antifluorite Na$_2$S [#225], (110) facet, 7.0 Å thick layer | revPBE+D3 | E$_{vac}$ − E$_{CBM}$: 2.22 eV
trigonal C$_2$Si [#156], (11$\bar{2}$0) facet, 8.8 Å thick layer | r2SCAN | E$_{vac}$ − E$_{CBM}$: 4.85 eV
In5P2As3 [R3m], (11-20) surface, 6.4 Å film | PBEsol | E$_{vac}$ − E$_{CBM}$: 4.59 eV
rhombohedral MoS$_2$, freestanding sheet, 1-layer | HSE06@PBE | E$_{vac}$ − E$_{CBM}$: 3.81 eV; vs lab value: MoS2 (P63/mmc): electron affinity = 4 eV
GeSi3 [P3m1], (11-20) surface, 3.9 Å film, hydrogen-capped | PBEsol | E$_{vac}$ − E$_{CBM}$: 2.72 eV
orthorhombic GeSc$_2$Se$_2$Te$_2$ [#44], (100) facet, 5.7 Å thick layer | HSE03 | E$_{vac}$ − E$_{CBM}$: 3.82 eV
wurtzite CdTe [P63mc], (10-10) surface, 15.9 Å film | PBEsol | E$_{vac}$ − E$_{CBM}$: 4.11 eV; vs lab value: CdTe (zinc blende, F-43m): electron affinity = 4.28 eV (300 K)
cubic Hg [#229], (001) facet, 7.6 Å thick layer | WC | E$_{vac}$ − E$_{CBM}$: 4.64 eV
orthorhombic In$_5$NP$_3$As [#44], (010) facet, 4.1 Å thick layer | HSE06 | E$_{vac}$ − E$_{CBM}$: 4.13 eV
Ge4H, sheet, with F for the outermost H | HSE06 | E$_{vac}$ − E$_{CBM}$: 6.71 eV
monoclinic ordered Hf$_{0.75}$Ti$_{0.25}$S$_2$ [#10], freestanding sheet, 1-layer | PBE+D3(BJ) | E$_{vac}$ − E$_{CBM}$: 5.57 eV
sphalerite-type CdSe, (110) facet, 13.2 Å thick layer | LAK | E$_{vac}$ − E$_{CBM}$: 4.38 eV; vs lab value: CdSe (wurtzite, P63mc): electron affinity = 4.95 eV (300 K)